First-principles data

Calculations on Mg<sub>3</sub>Ni<sub>8</sub>Sn (R3m) with r²SCAN yield a distance between nearest nickel atoms of 2.39 Å, a first-neighbor distance r(Mg–Ni) of 2.77 Å and a first-neighbor distance r(Ni–Sn) of 2.80 Å. Calculations on ScHf2Zn9 (R-3m) with r²SCAN yield a distance between nearest zinc atoms of 2.53 Å, a first-neighbor distance r(Hf–Zn) of 2.97 Å and a first-neighbor distance r(Sc–Zn) of 2.98 Å. With r²SCAN, we obtain for NaIrAs (P4/nmm) a first-neighbor distance r(Ir–As) of 2.48 Å and a first-neighbor distance r(Na–As) of 3.02 Å. With r²SCAN, we obtain for La<sub>7</sub>Y<sub>2</sub> (P-31m) a first-neighbor distance r(La–Y) of 3.73 Å and a distance between nearest lanthanum atoms of 3.74 Å. With r²SCAN, we obtain for Pd<sub>6</sub>AuIn (P-6m2) a distance between nearest palladium atoms of 2.78 Å, a first-neighbor distance r(Pd–Au) of 2.80 Å and a first-neighbor distance r(Pd–In) of 2.80 Å. With r2SCAN+rVV10, we obtain for K<sub>3</sub>GdP<sub>2</sub> (Ibam) a first-neighbor distance r(Gd–P) of 2.77 Å and a first-neighbor distance r(K–P) of 3.19 Å. Calculations on Ce6PuMg2 (C2/m) with r²SCAN yield a first-neighbor distance r(Ce–Pu) of 2.45 Å and a distance between nearest magnesium atoms of 3.23 Å. With r²SCAN, we obtain for Y<sub>6</sub>CP<sub>2</sub> (P2<sub>1</sub>/c) a first-neighbor distance r(Y–C) of 2.44 Å and a first-neighbor distance r(Y–P) of 2.83 Å. With r²SCAN, we obtain for SnPd₂U (Pnma, orthorhombic) a first-neighbor distance r(Pd–Sn) of 2.72 Å and a first-neighbor distance r(U–Pd) of 2.84 Å. Calculations on La<sub>5</sub>Pt<sub>2</sub>Al<sub>3</sub> (Cmcm) with r²SCAN yield a first-neighbor distance r(Pt–Al) of 2.50 Å, a first-neighbor distance r(La–Pt) of 2.93 Å and a first-neighbor distance r(La–Al) of 3.20 Å. Calculations on CaCo<sub>2</sub>As<sub>2</sub> (P4/nmm) with r²SCAN yield a first-neighbor distance r(Co–As) of 2.32 Å and a first-neighbor distance r(Ca–As) of 3.10 Å. With r²SCAN, we obtain for V<sub>4</sub>MnFe<sub>3</sub> (P4/mmm) a first-neighbor distance r(V–Fe) of 2.55 Å and a first-neighbor distance r(V–Mn) of 2.59 Å. With r²SCAN, we obtain for La<sub>8</sub>Ru<sub>2</sub>Zn (C2/m) a first-neighbor distance r(La–Ru) of 2.60 Å and a first-neighbor distance r(Ru–Zn) of 2.64 Å. Calculations on Am<sub>2</sub>(CN<sub>2</sub>)<sub>3</sub> (C2/m) with r²SCAN yield a first-neighbor distance r(C–N) of 1.21 Å and a first-neighbor distance r(Am–N) of 2.41 Å. Calculations on Ba<sub>3</sub>Au<sub>4</sub>Zn<sub>2</sub>Al<sub>2</sub> (P-3m1) with r²SCAN yield a first-neighbor distance r(Au–Al) of 2.51 Å, a first-neighbor distance r(Au–Zn) of 2.62 Å and a first-neighbor distance r(Ba–Au) of 3.41 Å. Calculations on Ba<sub>3</sub>Ce<sub>2</sub>PaP<sub>6</sub> (C2/m) with r2SCAN+rVV10 yield a first-neighbor distance r(Pa–P) of 2.80 Å, a first-neighbor distance r(Ce–P) of 2.92 Å and a first-neighbor distance r(Ba–P) of 3.24 Å.